{"compound": "Ta", "space_group": "Im-3m, cubic", "system": "in biaxial tension in (111), equal strains in the plane, free along its normal", "method": "DFT (r2SCAN)", "remark": "past the first instability in r2SCAN", "distance between the Ta-Ta neighbours that the load stretches most (at 8% biaxial strain) [Å]": 3.043, "distance between the Ta-Ta neighbours that the load stretches most (at 10% biaxial strain) [Å]": 3.092, "distance between the Ta-Ta neighbours that the load stretches most (at 12% biaxial strain) [Å]": 3.142, "distance between the Ta-Ta neighbours that the load stretches most (at 14% biaxial strain) [Å]": 3.193, "distance between the Ta-Ta neighbours that the load stretches most (at 16% biaxial strain) [Å]": 3.243, "distance between the Ta-Ta neighbours that the load stretches most (at 18% biaxial strain) [Å]": 3.294}